Computed values

Hf₂CN (100) (P4/nmm, no. 129) (t_film = 9.7 Å) was studied in MS1 (remark: doubtful: it includes the strain energy of another functional's geometry), where its surface energy σ equals 3.37 J m⁻².
Within r²SCAN, BeTlBr₃ (001) (C2/m, no. 12) (t_film = 10.8 Å) is found to have a surface energy σ of 0.05 J m⁻².
Pt₃Ge₂Si₂ (001) (C2/m, no. 12) (t_film = 5.0 Å) was studied in PBEsol, where its surface energy σ equals 1.16 J m⁻².
The (100) surface of Ta2WMo8 (C2/m) (15.5 Å film) was studied in EAM (force field), where its surface energy σ equals 2.65 J m⁻².
SrCuInSe₃ (010) (P2₁/m, no. 11) (t_film = 10.1 Å) was studied in PET-MAD-S 1.6+D3(BJ) (machine-learned potential), where its surface energy σ equals 0.70 J m⁻².
Co₄NiCu₂ (112̄0) (R3m, no. 160) (t_film = 3.7 Å) was studied in PBEsol, where its surface energy σ equals 2.58 J m⁻².
Sc₃RuAg₂ (110) (P4/mmm, no. 123) (t_film = 9.2 Å) was studied in AM05 (remark: doubtful: it includes the strain energy of another functional's geometry), where its surface energy σ equals 1.58 J m⁻².
Within PBEsol, Y₃PtZn₃Si₂ (101̄0) (P6̄2m, no. 189) (t_film = 11.7 Å) is found to have a surface energy σ of 1.55 J m⁻².
Within optB88-vdW, BaCuAs (100) (I4₁md, no. 109) (t_film = 11.0 Å) (remark: doubtful: it includes the strain energy of another functional's geometry) is found to have a surface energy σ of 0.98 J m⁻².
Within LDA, Y₂TeS (112̄0) (P6₃/mmc, no. 194) (t_film = 4.0 Å) (remark: doubtful: it includes the strain energy of another functional's geometry) is found to have a surface energy σ of 0.99 J m⁻².
Pu₂Pd₂In (100) (P4/mbm, no. 127) (t_film = 7.4 Å) was studied in r²SCAN (remark: not the ground state; doubtful: it includes the strain energy of another functional's geometry), where its surface energy σ equals 1.18 J m⁻².
The (101) surface of Ir3Si (I4/mcm) (8.7 Å film) was studied in SevenNet-l3i5 (machine-learned potential), where its surface energy σ equals 1.91 J m⁻².
Within PET-OMat-S (machine-learned potential), Sc₃Pt₂In (110) (P4/mmm, no. 123) (t_film = 9.3 Å) is found to have a surface energy σ of 1.04 J m⁻².
Ba₂LaRh (100) (P4/nmm, no. 129) (t_film = 12.3 Å) was studied in HISS+SOC (remark: doubtful: it includes the strain energy of another functional's geometry), where its surface energy σ equals 0.55 J m⁻².
MnGe (101̄1) (P6/mmm, no. 191) (t_film = 10.8 Å) was studied in r²SCAN+rVV10 (remark: doubtful: it includes the strain energy of another functional's geometry), where its surface energy σ equals 1.99 J m⁻².
Within PBEsol, TaPd₅Al₄ (101) (P4/mmm, no. 123) (t_film = 5.8 Å) is found to have a surface energy σ of 2.00 J m⁻².